DFT results

Calculations on substitutional indium complexed with substitutional nitrogen in alpha-Ge (at the measured lattice, charge -1, spin 1/2, about C3v symmetry, nucleus: N with 3 Ge at 2.05 to 2.06 Å and 1 In at 2.32 Å, part of the defect, 2.05 Å from the atom with the most spin) with DFT-HSE06 (remark: the cell is far too small for this state; sensitive to the k-mesh) yield a principal component of A(¹⁴N) with the smallest absolute value of 150 MHz, a ¹⁴N principal hyperfine coupling constant (middle by magnitude) of 150 MHz, a largest-magnitude principal component of the nitrogen-14 hyperfine interaction of 153 MHz and a core spin-polarisation contribution to the ¹⁴N Fermi contact term of 4.28 MHz. With DFT-HSE06, we obtain for boron substituting for silicon complexed with an oxygen-on-nitrogen antisite defect in sinoite (Si2N2O) (charge -1, spin 1/2, about C1 symmetry, nucleus: N with 1 B at 1.54 Å and 2 Si at 1.69 to 1.71 Å, 1.54 Å from the atom with the most spin) (remark: this charge is never the stable one) a principal component of A(¹⁴N) with the smallest absolute value of 48.8 MHz, a ¹⁴N principal hyperfine coupling constant (middle by magnitude) of 49.3 MHz, a largest-magnitude principal component of the nitrogen-14 hyperfine interaction of 55.9 MHz and a core spin-polarisation contribution to the ¹⁴N Fermi contact term of -0.51 MHz. Calculations on Nb on Ga's site in wurtzite GaN (space group P63mc) (charge +1, spin 1/2, about C1 symmetry, nucleus: N with 3 Ga at 1.97 to 1.98 Å and 1 Nb at 2.05 Å, 2.05 Å from the atom with the most spin) with DFT-HSE06 yield a principal component of A(¹⁴N) with the smallest absolute value of 0.36 MHz, a ¹⁴N principal hyperfine coupling constant (middle by magnitude) of -4.87 MHz, a largest-magnitude principal component of the nitrogen-14 hyperfine interaction of -5.19 MHz and a core spin-polarisation contribution to the ¹⁴N Fermi contact term of -0.56 MHz. With DFT-HSE06, we obtain for selenium substituting for nitrogen in wurtzite AlN (charge 0, spin 1/2, about Cs symmetry, nucleus: N with 4 Al at 1.85 to 1.90 Å, 3.25 Å from the atom with the most spin) a principal component of A(¹⁴N) with the smallest absolute value of 29.8 MHz, a ¹⁴N principal hyperfine coupling constant (middle by magnitude) of 29.9 MHz, a largest-magnitude principal component of the nitrogen-14 hyperfine interaction of 36.1 MHz and a core spin-polarisation contribution to the ¹⁴N Fermi contact term of -1.41 MHz. Calculations on cadmium substituting for silicon in beta-Si3N4 (space group P63/m) (charge 0, spin 1, about Cs symmetry, nucleus: N with 3 Si at 1.72 to 1.73 Å, 4.8 Å from the atom with the most spin, mean of 2 alike) with DFT-HSE06 yield a principal component of A(¹⁴N) with the smallest absolute value of 0.05 MHz, a ¹⁴N principal hyperfine coupling constant (middle by magnitude) of 0.09 MHz, a largest-magnitude principal component of the nitrogen-14 hyperfine interaction of 5.01 MHz and a core spin-polarisation contribution to the ¹⁴N Fermi contact term of -1.55 MHz. Calculations on silicon substituting for boron in hexagonal BN (at the measured lattice, charge 0, spin 1/2, about C3v symmetry, nucleus: N with 3 B at 1.45 Å, 3.08 Å from the atom with the most spin) with DFT-HSE06 yield a principal component of A(¹⁴N) with the smallest absolute value of 11.9 MHz, a ¹⁴N principal hyperfine coupling constant (middle by magnitude) of 11.9 MHz, a largest-magnitude principal component of the nitrogen-14 hyperfine interaction of 23.1 MHz and a core spin-polarisation contribution to the ¹⁴N Fermi contact term of -3.30 MHz. With DFT-HSE06, we obtain for tin substituting for hafnium complexed with a nitrogen interstitial in monoclinic HfO2 (charge +2, spin 1/2, about C1 symmetry, nucleus: N with 2 O at 1.34 to 1.37 Å and 4 Hf at 2.38 to 2.94 Å, part of the defect and with the most spin) a principal component of A(¹⁴N) with the smallest absolute value of 1.22 MHz, a ¹⁴N principal hyperfine coupling constant (middle by magnitude) of 3.00 MHz, a largest-magnitude principal component of the nitrogen-14 hyperfine interaction of 129 MHz and a core spin-polarisation contribution to the ¹⁴N Fermi contact term of -41.8 MHz. Calculations on nitrogen substituting for oxygen complexed with nitrogen substituting for oxygen in bixbyite Y2O3 (charge +3, spin 1/2, about C1 symmetry, nucleus: N with 1 N at 1.18 Å and 3 Y at 2.42 to 2.78 Å, part of the defect, 1.18 Å from the atom with the most spin) with DFT-HSE06 yield a principal component of A(¹⁴N) with the smallest absolute value of -15.4 MHz, a ¹⁴N principal hyperfine coupling constant (middle by magnitude) of -16.2 MHz, a largest-magnitude principal component of the nitrogen-14 hyperfine interaction of 55.1 MHz and a core spin-polarisation contribution to the ¹⁴N Fermi contact term of -22.6 MHz.